At the r2SCAN+rVV10 level, the reaction O-BCl2* + H2O2 → O-BCl(OOH)* + HCl (co-reactant's ligand exchange; following O-H* + BCl3 → O-BCl2* + HCl; the grafted B is bonded to one O of the surface) on α-cristobalite SiO2(101) slab with 4.9 single Si–OH groups per square nanometer of surface (1.63 nm² surface cell) shows an energy of the slab's highest occupied state with respect to vacuum after reaction and desorption of any gaseous byproduct of -7.32 eV, a slab ε_LUMO referenced to the vacuum level (after the step, any evolved gas removed) of -1.81 eV and a change in outward dipole moment per cell from the pre-reaction to the post-reaction surface (any gaseous product removed) of -0.07 e Å.

According to r2SCAN+rVV10, the reaction N-H* + ZnMe2 → N-ZnMe* + CH4 (first ligand exchange) on β-Si3N4(0001) functionalized with 6.0 NH2 and 6.0 NH per square nanometer (1.50 nm² surface cell) has an energy of the slab's highest occupied state with respect to vacuum after reaction and desorption of any gaseous byproduct of -4.38 eV, a slab ε_LUMO referenced to the vacuum level (after the step, any evolved gas removed) of -0.72 eV and a change in outward dipole moment per cell from the pre-reaction to the post-reaction surface (any gaseous product removed) of -0.11 e Å.

At the r2SCAN+rVV10 level, the reaction Si-H* + InEt3 → Si-InEt2* + C2H6 (ligand exchange on a hydrogen-ended surface) on dimerized silicon (100)-(2×1) with one Si–H bond per dimer atom (1.18 nm² surface cell) (remark: its k-points omit Γ, so the gap may be too wide) shows a position of the slab's highest filled level on the vacuum scale prior to the reaction step of -5.25 eV, a position of the initial slab's lowest empty electronic state relative to E_vac of -3.56 eV and an energy of the slab's highest occupied state with respect to vacuum after reaction and desorption of any gaseous byproduct of -4.95 eV.

According to r2SCAN+rVV10, the etch step (*Ge)2(*GeF)GeF + NH3(g) → (*Ge)2(*GeF)Ge(NH2) + HF(g) (NH3 replacing F) on Ge(100)-(2×1), with one F on each dimer atom (1.28 nm² cell) (remark: its k-points omit Γ, so the gap may be too wide) has a vacuum-referenced highest occupied eigenvalue of the slab prior to the step of -7.30 eV, a lowest unoccupied orbital energy of the initial slab on the absolute vacuum scale of -5.94 eV, a slab HOMO energy vs. vacuum after reaction, with any gas-phase product removed of -6.74 eV and a position of the slab's lowest empty electronic level after the step and loss of any gaseous product (vacuum level set to zero) of -5.39 eV.